Simulation summary

Task: estimate the HSE06 result for Pd at the Zn position in zinc oxide (charge +2, spin 1, about C3v symmetry, nucleus: Zn with 4 O at 1.94 to 2.01 Å, 3.37 Å from the atom with the most spin, mean of 6 alike) (remark: the isotropic part lacks core polarization).
Answer: ⁶⁷Zn principal hyperfine coupling constant (smallest in magnitude) -2.08 MHz, ⁶⁷Zn principal hyperfine coupling constant (intermediate in magnitude) -3.61 MHz and largest-magnitude principal value of the ⁶⁷Zn hyperfine tensor -4.83 MHz